DFT results

At the MS1 level, ScZr2NbC4 [P-1] shows a N(E) within ~0.4 eV of E<sub>F</sub> of 0.156 states/eV per atom. At the DFT (LDA) level, CuIrAl<sub>10</sub> [Pmmm] shows a N(E) within ~0.4 eV of E<sub>F</sub> of 0.338 states/eV per atom. According to mBEEF, Cr2TiTaN4 [Cm] has a N(E) within ~0.4 eV of E<sub>F</sub> of 0.312 states/eV per atom. At the DFT-HSE06 level, LaCo12B6 [R-3m] shows a N(E) within ~0.4 eV of E<sub>F</sub> of 0.224 states/eV per atom, a spin polarization P close to the Fermi level of 25.50 % and a largest single-site spin moment (m<sub>max</sub>) of 1.935 μ_B. Experimentally, LaCo12B6 (R-3m) has an ordered moment of 0.84 μB (for Co, 2 K, 18h site, conical structure, neutron diffraction). At the DFT-PBEsol level, Sr<sub>3</sub>V<sub>2</sub>Se<sub>7</sub> [I4/mmm] (under 3 GPa) shows a N(E) within ~0.4 eV of E<sub>F</sub> of 0.590 states/eV per atom, a spin polarization P close to the Fermi level of 66.50 % and a largest single-site spin moment (m<sub>max</sub>) of 1.143 μ_B. At the mBEEF level, TaCu<sub>6</sub>Al<sub>5</sub> [Cmmm] (+2.4% biaxial strain parallel to (001)) shows a N(E) within ~0.4 eV of E<sub>F</sub> of 0.394 states/eV per atom. At the DFT-r2SCAN level, Sr6AgPt [P3] shows a N(E) within ~0.4 eV of E<sub>F</sub> of 0.750 states/eV per atom and an energy difference ΔE with respect to the R-3 ordered configuration of 4.538 meV per atom. At the DFT-HSE06 level, FeCo3Si2 [Cm] (Cm order with 53% unlike pairs) shows a N(E) within ~0.4 eV of E<sub>F</sub> of 0.211 states/eV per atom, a spin polarization P close to the Fermi level of -0.85 % and a largest single-site spin moment (m<sub>max</sub>) of 2.378 μ_B. According to rev-vdW-DF2, IrRhPt<sub>4</sub>Al<sub>8</sub> [P2/m] has a N(E) within ~0.4 eV of E<sub>F</sub> of 0.169 states/eV per atom. At the BEEF-vdW level, Al6PSb5 [Pmmm] (at 3 GPa) shows a N(E) within ~0.4 eV of E<sub>F</sub> of 0.479 states/eV per atom. According to DFT-PBEsol, HfTaMn<sub>2</sub> [Cmmm] has a N(E) within ~0.4 eV of E<sub>F</sub> of 0.865 states/eV per atom, a spin polarization P close to the Fermi level of -17.41 %, a largest single-site spin moment (m<sub>max</sub>) of 0.291 μ_B and an energy difference ΔE with respect to the P4/mmm ordered configuration of 5.650 meV per atom. According to r2SCAN+rVV10, WCo<sub>4</sub>NiSi<sub>9</sub> [R3m] ([1-100] axis strained uniaxially by -3.6%) has a N(E) within ~0.4 eV of E<sub>F</sub> of 0.320 states/eV per atom. At the DFT (LDA) level, Fe<sub>7</sub>Pt<sub>2</sub>Pd<sub>5</sub> [P4/mmm] (lattice fixed to that of Fe<sub>7</sub>Pt<sub>2</sub>Ni<sub>5</sub>) shows a N(E) within ~0.4 eV of E<sub>F</sub> of 0.971 states/eV per atom, a spin polarization P close to the Fermi level of -9.18 % and a largest single-site spin moment (m<sub>max</sub>) of 2.581 μ_B. At the HISS level, Pd<sub>2</sub>Ni<sub>2</sub>SnGe [C2/m] shows a N(E) within ~0.4 eV of E<sub>F</sub> of 0.170 states/eV per atom. According to DFT-r2SCAN, Al<sub>4</sub>Zr<sub>2</sub>C<sub>5</sub> [R-3m] (-0.75% biaxial strain parallel to (10-10)) has a N(E) within ~0.4 eV of E<sub>F</sub> of 0.153 states/eV per atom, an E<sub>strain</sub> of 1.822 meV per atom and a half-trace of the in-plane stress tensor (compression negative) of -3.269 GPa. At the vdW-DF-cx+SOC level, AlB2-type vanadium diboride [P6/mmm] (lattice fixed to that of MnB<sub>2</sub>) shows a N(E) within ~0.4 eV of E<sub>F</sub> of 0.357 states/eV per atom. At the DFT-r2SCAN level, Fe<sub>3</sub>Cu [Fm-3m] shows a N(E) within ~0.4 eV of E<sub>F</sub> of 0.674 states/eV per atom, a spin polarization P close to the Fermi level of -56.65 % and a largest single-site spin moment (m<sub>max</sub>) of 2.834 μ_B. According to DFT-r2SCAN, BaPb<sub>3</sub> [R-3m] (-0.8% biaxial strain parallel to (0001)) has a N(E) within ~0.4 eV of E<sub>F</sub> of 0.467 states/eV per atom, an E<sub>strain</sub> of 1.112 meV per atom and a half-trace of the in-plane stress tensor (compression negative) of -0.533 GPa. At the LDA (VWN) level, LiTiPtGa [P-43m] shows a N(E) within ~0.4 eV of E<sub>F</sub> of 0.453 states/eV per atom. According to vdW-DF-cx, Ag<sub>3</sub>SbO<sub>4</sub> [P-43n] has a N(E) within ~0.4 eV of E<sub>F</sub> of 0.412 states/eV per atom. At the DFT-HSE06 level, CrAl<sub>4</sub> [I4/m] (ferromagnetic) shows a N(E) within ~0.4 eV of E<sub>F</sub> of 0.255 states/eV per atom, a spin polarization P close to the Fermi level of -5.17 % and a largest single-site spin moment (m<sub>max</sub>) of 0.883 μ_B. According to DFT-PBEsol, Ta<sub>4</sub>V<sub>6</sub>GeSi [P-3m1] (+2% biaxial strain parallel to (0001)) has a N(E) within ~0.4 eV of E<sub>F</sub> of 1.099 states/eV per atom, an E<sub>strain</sub> of 11.19 meV per atom and a half-trace of the in-plane stress tensor (compression negative) of 5.564 GPa. According to DFT-PBEsol, CrPd8 [I4/mmm] (spins alternating (101) planes) has a N(E) within ~0.4 eV of E<sub>F</sub> of 1.338 states/eV per atom and a largest single-site spin moment (m<sub>max</sub>) of 2.619 μ_B. According to TM, IrAl<sub>2</sub>BiO<sub>8</sub> [Cmmm] has a N(E) within ~0.4 eV of E<sub>F</sub> of 0.222 states/eV per atom, a spin polarization P close to the Fermi level of 5.29 % and a largest single-site spin moment (m<sub>max</sub>) of 0.857 μ_B.